Computed values

| crystal | symmetry | case | theory | remark | result |
|---|---|---|---|---|---|
| Pt4O4SeS3 | P3m1 | sheet, 2 layers | r²SCAN+rVV10 | doubtful | work function 4.36 eV |
| (110) tetragonal strontium disilicide surface | - | slab thickness = 7.8 Å | DFT (PBEsol) | - | density of states within about 0.2 eV of the Fermi level 0.485 states/eV per atom |
| auricupride (AuCu3) | - | neutral copper monovacancy (VCu), supercell of 32 atoms, under copper-rich conditions | MACE-MPA-0 (machine-learned potential) | - | formation energy 0.75 eV |
| skippenite (Bi2Se2Te) | R-3m | 2D sheet, 1L | PBE+D3(BJ) | - | mean distance to the nearest neighbour 2.940 Å; height between the outermost atoms 7.320 Å; lattice constant a 4.197 Å |
| ScAlN2 | C2/m | - | DFT (PBEsol) | - | formation energy -1.63 eV per atom |
| A-type scandium oxide | - | nitrogen dopant on an oxygen site (NO) (6-fold site), N doping level: 16.7% | DFT (PBEsol) | - | net spin moment of the cell 0.997 μB |
| Ba2H3NO6 | P-62m | - | DFT (PBE) | - | mean electronic relative permittivity 2.835 |
| CHf3N4Zr2 | Cm | neutral hafnium monovacancy (VHf) (site 2 of 3), 30-atom supercell, referenced to the pure elements | DFT (PBEsol) | - | formation energy 4.27 eV |
| GeSi5C5Sn | P3m1 | - | DFT (LDA) | - | density of states within about 0.4 eV of the Fermi level 0.120 states/eV per atom |
| C2SiTi | R3m | neutral carbon monovacancy (VC) (next to 3 Si and 1 Ti), 64-atom supercell, referenced to the pure elements | DFT (LDA) | doubtful: it includes the strain energy of another functional's geometry | formation energy 2.12 eV |
| BiSb3Se3Te3 | Cm | sheet, 1 layer | PBE+D3(BJ) | - | formation energy -0.16 eV per atom |
| AlGa2InP4 | Amm2 | - | GFN1-xTB (tight binding) | - | volume 22.9 Å³ per atom |